Computed values

| crystal | symmetry | functional | result |
|---|---|---|---|
| Ca$_2$Ag$_7$Al$_3$ | P2/m | DFT-r2SCAN | average atomic basin volume of calcium from Bader analysis 14.8 Å^3; average atomic basin volume of silver from Bader analysis 23.2 Å^3; average atomic basin volume of aluminum from Bader analysis 15.2 Å^3 |
| Na$_2$CuNiF$_6$ | P2$_1$/c | r²SCAN+U | average atomic basin volume of sodium from Bader analysis 8.0 Å^3; average atomic basin volume of copper from Bader analysis 8.8 Å^3; average atomic basin volume of nickel from Bader analysis 8.7 Å^3; average atomic basin volume of fluorine from Bader analysis 13.5 Å^3 |